DFT results

## amorphous Ga-Zn-O with Ga:Zn = 5:1, O atom (bonded to 2 Ga and 1 Zn at 1.81 to 1.95 Å), defect-free, melt-quenched sample 7
HSE06 on r2SCAN geometries results
remark: such values missed their lab check; a learned potential made the glass
¹⁷O QCC (C_Q): 6.45 MHz

## amorphous InGaZnO4, O atom (bonded to 1 In, 1 Ga and 1 Zn; 2.87 Å from the defect) at an O vacancy holding one H (charge -1; as H on metal; the missing O was bonded to 1 In, 1 Ga and 1 Zn; nearest metals Ga at 1.7 Å, Zn at 1.7 Å, In at 2.4 Å, Ga at 2.6 Å and In at 2.9 Å)
r2SCAN meta-GGA results
remark: such values missed their lab check; a learned potential made the glass; it may ionize in a larger cell; metals trap two of the electrons, and in HSE06 such forms are almost never as stable as charge +1
¹⁷O QCC (C_Q): 4.59 MHz
asymmetry parameter η of the electric field gradient tensor: 0.14